Simulation summary

surface reaction cyclo[C(CH$_2$CH$_3$)CH$_2$CH$_2$CH$_2$CH$_2$](ads) → cyclo[C(CH$_2$CH$_3$)CH$_2$CH$_2$CH$_2$CH](ads) + H(ads) on Ru(0001) | harmonic transition-state theory on optB88-vdW//rev-vdW-DF2 (remark: the same calculation in rev-vdW-DF2 missed its lab check on barriers; the saddle is mainly another motion than the bond's breaking) | lg(k$_{fwd}$/s⁻¹) at 200 °C 10.7 | lg(k$_{fwd}$/s⁻¹) at 300 °C 11.1 | lg(k$_{fwd}$/s⁻¹) at 400 °C 11.4 | log10 of the reverse rate coefficient in s⁻¹ per surface site at 300 °C, for unit coverages of the reacting species 4.4
polar orthorhombic (Pca21) ZrO2 with Lu on 3.12% of the cation sites and Ta on 3.12% of the cation sites, stress-free, one quasi-random Zr30LuTaO64 cell | r2SCAN+rVV10 (remark: not checked against measurements) | one third of the trace of the optical dielectric tensor 5.06
the reaction cyclo[CH2CH2CH2CHCHCH]* → chd* + H* on Rh(211), chd: 1,3-cyclohexadiene | rev-vdW-DF2 (remark: not checked against measurements) | Δ$_r$E for separately adsorbed species -0.35 eV
4H-silicon carbide (space group P6$_3$mc), Rh$_{\mathrm{C}}$ center, 4H polytype, quasicubic carbon site, +1 charge state, defect density 1 × 10²⁰ cm⁻³, without phonon-electron scattering | PBEsol (partly with r2SCAN force constants) + T-matrix and Boltzmann transport (remark: the same calculation in r2SCAN missed its lab check on dopants that give free carriers; the defect's scattering is probably a little low; from a small supercell, whose images affect the defect strongly) | average rate of phonon scattering by defects at 2 THz from bond-stiffness changes alone 0.36 ns⁻¹ | average rate of phonon scattering by defects at 3 THz from bond-stiffness changes alone 5.5 ns⁻¹ | average rate of phonon scattering by defects at 4 THz from bond-stiffness changes alone 72 ns⁻¹ | average rate of phonon scattering by defects at 6 THz from bond-stiffness changes alone 61 ns⁻¹ | average rate of phonon scattering by defects at 8 THz from bond-stiffness changes alone 140 ns⁻¹ | average rate of phonon scattering by defects at 12 THz from bond-stiffness changes alone 120 ns⁻¹
Hf$_{0.5}$Zr$_{0.5}$O$_2$:Ge (Pca2₁, Ge on 9.38% of cation sites), σ = 0, Zr$_{15}$Hf$_{14}$Ge$_3$O$_{64}$ SQS (one configuration), monodomain, direction 1 = longest axis, direction 3 = +P defined from the fluorite structure | r2SCAN+rVV10 (remark: not checked against measurements) | piezoelectric stress constant e33 -1.96 C m⁻² | piezoelectric stress constant e31 -2.63 C m⁻² | piezoelectric stress constant e32 -1.81 C m⁻² | piezoelectric stress constant e15 -0.50 C m⁻² | piezoelectric stress constant e24 1.05 C m⁻²
the gas-phase dissociative ionization e⁻ + GeFCl3 → GeFCl2 + Cl⁺ + 2 e⁻ | ωB97M-V//ωB97X-D3(BJ) (remark: not checked against measurements) | thermodynamic energy threshold E$_{thr}$ at 0 K 16.83 eV
nickel monoaluminide (space group Pm-3m), vacancy-assisted Ge migration, replacing aluminum, with an aluminum-site vacancy as its partner | RPBE on r2SCAN geometries (remark: not checked against measurements) | E$_b$(solute–vacancy), with E$_b$ > 0 for attraction 0.22 eV
gaseous IrH(acac)(CH3)(CO)2, acac: acetylacetonate | ωB97X-D3(BJ) (remark: a species has a lower, rearranged form) | electric dipole magnitude 2.68 D
Si(110) with one H on every top Si atom after H→F exchange of 2.4 per nm², removal of one surface atom as SiF(g), A = 1.25 nm² per surface cell | r2SCAN+rVV10 (remark: not checked against measurements; an upper bound) | lowest-energy removal cost among the sites examined, any ligands taken off the surface 5.66 eV
amorphous oxide of In and Ga in the atomic ratio 1:1, Ga atom (neighbours O at 1.81, 1.83 and 1.83 Å; nearest metal Ga at 2.73 Å; 1.77 Å from the defect) at an O vacancy (charge +1; the missing O was bonded to 1 In and 2 Ga; nearest metals Ga at 1.7 Å, Ga at 1.8 Å, In at 2.5 Å, In at 3.5 Å and In at 3.8 Å) | LAK on r2SCAN geometries (remark: a learned potential made the glass; this form is never the stable one in HSE06) | spin-up minus spin-down s-electron count in the atomic PAW sphere 0.028 electrons | spin-up minus spin-down p occupancy of the atom's PAW sphere 0.065 electrons | d spin density integrated over the atom's PAW sphere 0.017 electrons
single V atom on freestanding 1T-HfS$_2$ monolayer with two S vacancies at nearest sites on opposite faces | r2SCAN+rVV10 (remark: this method missed its lab check) | E$_{bind}$ at the most favourable binding site, free-atom reference, positive when bound 3.91 eV | energy at the penetration transition state, referenced to the free atom -1.95 eV | energy at the most stable site relative to bulk V 1.00 eV | energy change on moving one V atom from the bulk to the transition state for crossing the sheet 2.96 eV | most favorable site energy, adatom on the perfect sheet as reference -0.60 eV | energy of the penetration transition state referenced to the adatom on the pristine sheet 1.36 eV
W(110) with its terrace covered by 0.9 F per nm², etch step *WF2 + *F → WF3(g) (the W is an adatom, and takes F from the terrace), A = 1.13 nm² per surface cell | r2SCAN+rVV10 (remark: not checked against measurements; the open-shell product is less sure) | net reaction energy after product desorption 5.65 eV | desorption energy of the product molecule 5.59 eV
isolated system of one neutral aluminum atom and one neutral arsenic atom, lowest-lying state found, measured from the free-atom dissociation limit | scalar-relativistic CCSD(T) (remark: not checked against measurements) | interaction energy at a separation of 1.8 Å 0.499 eV | interaction energy at a separation of 2 Å -1.040 eV | interaction energy at a separation of 2.2 Å -1.741 eV
gaseous AlH(OiPr), name: hydrido(isopropoxo)aluminium | ωB97M-V without VV10//ωB97X-D3(BJ) (remark: not checked against measurements) | rotationally averaged electronic polarisability in the static limit 12.2 Å³
gas-phase reaction SiCl(CH3)3 + cyclo[OSiH2OSiH2OSiH2OSiH2] → Si(CH3)3(OSiH2OSiH2OSiH2OSiH2Cl), second reactant: a molecular model of a siloxane ring of four Si; surface modeled: silica | ωB97X-D3(BJ) | Hirshfeld charge on the less positive Si at the reaction site in the product 0.43 e | Hirshfeld charge on the more positive Si at the reaction site in the product 0.45 e
Si in place of one Mo atom in the top plane of the Mo(111) surface | r2SCAN+rVV10 on rescaled rev-vdW-DF2 geometries (remark: the same calculation in rev-vdW-DF2 missed its lab check on pure metals) | E$_f$(Si_Mo) with respect to solid Si and Mo -1.73 eV | impurity segregation energy, E(this site) − E(same site type 5.2 Å deep) -1.63 eV